First-principles data

| Crystal | Symmetry | System | Method | Remark | Formation energy [eV] |
|---|---|---|---|---|---|
| Y2Pd4Ga3Ge | P-4m2 | neutral vacancy on the Pd sublattice (V_Pd) (site 2 of 3), 30-atom cell, from the pure elements | HSE06 | doubtful: it includes the strain energy of another functional's geometry | 1.93 |
| Ca6InO8 | Fm-3m | neutral Ca interstitial, 30-atom cell, from the pure elements | PET-MAD-S 1.6 (machine-learned potential) | - | -8.77 |